Within harmonic transition-state theory on rev-vdW-DF2, the reaction SiClF3* → SiF3* + Cl* on Si-terminated IrSi(011) (axes b < a < c) (remark: this method missed its lab check on barriers) is found to have a log10 of the forward rate constant in s⁻¹ (200 °C) of 6.0, a log10 of the forward rate constant in s⁻¹ (300 °C) of 7.0, a log10 of the forward rate constant in s⁻¹ (400 °C) of 7.8, a log10 of the backward rate constant in s⁻¹ (300 °C, per site at unit coverages) of -5.7 and a log10 of the reaction probability per collision from the gas (300 °C) of -6.3. the reaction SiI2CH2CHCH2* → CH2CHCH2* + SiI2* on Si-terminated MnP-type RhSi(011) (axes b < a < c) was studied in harmonic transition-state theory on RPBE//rev-vdW-DF2 (remark: the barrier may be far too high, as the path may not begin at the reactant's lowest pose), where its log10 of the forward rate constant in s⁻¹ (200 °C) equals 7.1, its log10 of the forward rate constant in s⁻¹ (300 °C) equals 8.4, its log10 of the forward rate constant in s⁻¹ (400 °C) equals 9.3 and its log10 of the backward rate constant in s⁻¹ (300 °C, per site at unit coverages) equals 5.1. Within harmonic transition-state theory on optB88-vdW//rev-vdW-DF2, the elementary step cyclo[C(C(CH)(CH3))CHCHC(CH2)CHCH]* + O* -> cyclo[C(C(C)(CH3))CHCHC(CH2)CHCH]* + OH* on the Ru(0001) surface (remark: the same calculation in rev-vdW-DF2 missed its lab check on barriers) is found to have a log10 of the forward rate constant in s⁻¹ (200 °C, per site at unit coverages) of -1.0, a log10 of the forward rate constant in s⁻¹ (300 °C, per site at unit coverages) of 1.5, a log10 of the forward rate constant in s⁻¹ (400 °C, per site at unit coverages) of 3.3 and a log10 of the backward rate constant in s⁻¹ (300 °C, per site at unit coverages) of 4.5. Within harmonic transition-state theory on optB88-vdW//rev-vdW-DF2, CH3CH2OH(a) → CH2CH2OH(a) + H(a) on the Cu(111) facet (remark: the same calculation in rev-vdW-DF2 missed its lab check on barriers) is found to have a log10 of the forward rate constant in s⁻¹ (200 °C) of -3.0, a log10 of the forward rate constant in s⁻¹ (300 °C) of -0.5, a log10 of the forward rate constant in s⁻¹ (400 °C) of 1.3, a log10 of the backward rate constant in s⁻¹ (300 °C, per site at unit coverages) of 6.9 and a log10 of the reaction probability per collision from the gas (300 °C) of -11.9. Within harmonic transition-state theory on RPBE//rev-vdW-DF2, the reaction Ti(C2H5)Cl3* → TiCl3* + C2H5* on Al-terminated Al3Ti(110) is found to have a log10 of the forward rate constant in s⁻¹ (200 °C) of 8.6, a log10 of the forward rate constant in s⁻¹ (300 °C) of 9.5, a log10 of the forward rate constant in s⁻¹ (400 °C) of 10.2 and a log10 of the backward rate constant in s⁻¹ (300 °C, per site at unit coverages) of 8.1. the reaction MoO(acac)* → Mo(acac)* + O* on Mo(111) (acac: acetylacetonate) was studied in harmonic transition-state theory on r2SCAN+rVV10//rev-vdW-DF2 (remark: the same calculation in rev-vdW-DF2 missed its lab check on barriers), where its log10 of the forward rate constant in s⁻¹ (200 °C) equals 2.8, its log10 of the forward rate constant in s⁻¹ (300 °C) equals 4.6, its log10 of the forward rate constant in s⁻¹ (400 °C) equals 5.9 and its log10 of the backward rate constant in s⁻¹ (300 °C, per site at unit coverages) equals 6.8. Within harmonic transition-state theory on RPBE//rev-vdW-DF2, CHCHCCHCHC* → CHCCHCHC* + CH* on Ni(111) (remark: the barrier may be too low, as DFT didn't follow the whole path) is found to have a log10 of the forward rate constant in s⁻¹ (200 °C) of 6.2, a log10 of the forward rate constant in s⁻¹ (300 °C) of 7.5, a log10 of the forward rate constant in s⁻¹ (400 °C) of 8.4 and a log10 of the backward rate constant in s⁻¹ (300 °C, per site at unit coverages) of 3.7. H loss from adsorbed CH3C(C)CH2 to give CH2C(C)CH2* and H* on β-Mo2N(001) with Mo/N termination was studied in harmonic transition-state theory on r2SCAN+rVV10//rev-vdW-DF2 (remark: the same calculation in rev-vdW-DF2 missed its lab check on barriers), where its log10 of the forward rate constant in s⁻¹ (200 °C) equals 9.5, its log10 of the forward rate constant in s⁻¹ (300 °C) equals 10.1, its log10 of the forward rate constant in s⁻¹ (400 °C) equals 10.4 and its log10 of the backward rate constant in s⁻¹ (300 °C, per site at unit coverages) equals 4.5.